DFT results

Q: What does DFT (PBEsol) give for Co at the Σ11 (113)[11̄0] symmetric tilt grain boundary of fcc Cu (one impurity atom per 0.85 nm²) (remark: the same calculation in r2SCAN missed its lab check)?
A: The min E_seg vs. substitutional solute in bulk Cu (E_seg < 0: segregation favored) is 0.04 eV.